With Stillinger-Weber (force field), we obtain for rhombohedral HgCd₃S₄ (R3m) a V/N of 25 Å^3/atom.

Calculations on Sr4P2ClI (R-3m) with DFT-PBEsol yield a hole effective mass m_h* harmonically averaged over directions of 0.688 m_e.